Calculated properties

## TaNbCSe₂ [P3m1, no. 156], two-dimensional crystal, thickness of 3 layers
r2SCAN+D3(BJ) results
remark: doubtful
cleaving energy: 0.57 J m⁻²

## ZrSn₂S₄Se₂ [C2/m, no. 12], two-dimensional crystal, thickness of 2 layers
r2SCAN+D3(BJ) results
cleaving energy: 0.31 J m⁻²

## YSiTe₃ [P3̄1m, no. 162], two-dimensional crystal, thickness of 2 layers
rVV10 results
cleaving energy: 0.35 J m⁻²

## Hf₃ZrSeTe₇ [Cm, no. 8], two-dimensional crystal, thickness of 2 layers
r2SCAN+D3(BJ) results
cleaving energy: 0.36 J m⁻²

## Pd₂GeO₆ [C2/m, no. 12], two-dimensional crystal, 1 monolayer
r2SCAN+D3(BJ)-ATM results
cleaving energy: 0.29 J m⁻²

## Ag₂CrBr₆ [R3̄, no. 148], two-dimensional crystal, thickness of 2 layers
r2SCAN+rVV10 results
cleaving energy: 0.24 J m⁻²

## Co₂AsTe₂ [P6₃/mmc, no. 194], two-dimensional crystal, thickness of 3 layers
r2SCAN+D3(BJ) results
cleaving energy: 0.52 J m⁻²

## HfZrV₂S₈ [C2/m, no. 12], two-dimensional crystal, 1 monolayer
r2SCAN+D3(BJ) results
cleaving energy: 0.40 J m⁻²

## ZrSeTe [Cm, no. 8], two-dimensional crystal, thickness of 2 layers
r2SCAN+D3(BJ) results
cleaving energy: 0.36 J m⁻²

## SrPbZn₂O₂S₂ [P3m1, no. 156], two-dimensional crystal, 1 monolayer
rev-vdW-DF2 results
cleaving energy: 1.86 J m⁻²

## ScOBr [Pmmn, no. 59], two-dimensional crystal, 1 monolayer
rVV10 results
cleaving energy: 0.27 J m⁻²

## Li₂ThBr₆ [P3̄1m, no. 162], two-dimensional crystal, 1 monolayer
r2SCAN+rVV10+SOC results
cleaving energy: 0.18 J m⁻²

## Te₂As₂S [P1̄, no. 2], two-dimensional crystal, 1 monolayer
rVV10 results
cleaving energy: 0.40 J m⁻²

## TiSn₄S₈Se₂ [C2/m, no. 12], two-dimensional crystal, 1 monolayer
r2SCAN+D3(BJ) results
cleaving energy: 0.29 J m⁻²

## Sc₂BiSbTe₆ [Pm, no. 6], two-dimensional crystal, 1 monolayer
SevenNet-0+D3(BJ) (machine-learned potential) results
cleaving energy: 0.45 J m⁻²

## Bi₂Sb₄STe₈ [Cm, no. 8], two-dimensional crystal, 1 monolayer
rVV10 results
cleaving energy: 0.42 J m⁻²

## HfTaSe [P4/nmm, no. 129], two-dimensional crystal, 1 monolayer
rVV10 results
cleaving energy: 0.60 J m⁻²

## RhClI₂ [C2/m, no. 12], two-dimensional crystal, thickness of 2 layers
r2SCAN+D3(BJ) results
cleaving energy: 0.23 J m⁻²

## VTeI [P21/m], sheet, 2 layers
HSE06+D3 results
cleaving energy: 0.24 J m⁻²

## HfZr₂TiTe₈ [P2/m, no. 10], two-dimensional crystal, 1 monolayer
r2SCAN+D3(BJ) results
cleaving energy: 0.38 J m⁻²

## RhSbS₃ [P2₁/m, no. 11], two-dimensional crystal, thickness of 2 layers
PET-MAD-S 1.6+D3(BJ) (machine-learned potential) results
cleaving energy: 0.40 J m⁻²

## Sc₂PTe₂ [R3̄m, no. 166], two-dimensional crystal, thickness of 3 layers
r2SCAN+D3(BJ) results
cleaving energy: 0.42 J m⁻²

## TaPtS₂Se₂ [Cm, no. 8], two-dimensional crystal, thickness of 2 layers
BEEF-vdW results
cleaving energy: 0.24 J m⁻²

## Pt₂SSe₂Te [P2₁, no. 4], two-dimensional crystal, thickness of 3 layers
r2SCAN+rVV10 results
cleaving energy: 0.44 J m⁻²

## InSbS [C2/m, no. 12], two-dimensional crystal, thickness of 4 layers
r2SCAN+D3(BJ) results
cleaving energy: 0.33 J m⁻²

## LaH₂Cl [R3̄m, no. 166], two-dimensional crystal, thickness of 3 layers
rVV10 results
cleaving energy: 0.27 J m⁻²

## CdSn₂S₃ [Imm2, no. 44], two-dimensional crystal, 1 monolayer
LDA results
remark: doubtful: it relaxed to a cell whose proportions differ from the given one's by over 8%
cleaving energy: 0.61 J m⁻²

## Hf2SnSe6 [P-31m], sheet, 4 layers
r2SCAN+rVV10+SOC results
cleaving energy: 0.30 J m⁻²

## Bi₂Te₃ [R3m, no. 160], two-dimensional crystal, thickness of 2 layers
r2SCAN+D3(BJ) results
cleaving energy: 0.31 J m⁻²

## SrCdAsI [R3̄m, no. 166], two-dimensional crystal, 1 monolayer
r2SCAN+D3(BJ) results
cleaving energy: 0.19 J m⁻²

## SnBr2 [P-3m1], sheet, 1 layer
rev-vdW-DF2 results
cleaving energy: 0.18 J m⁻²

## AuGaBrI₃ [P1, no. 1], two-dimensional crystal, 1 monolayer
r2SCAN+D3(BJ) results
cleaving energy: 0.22 J m⁻²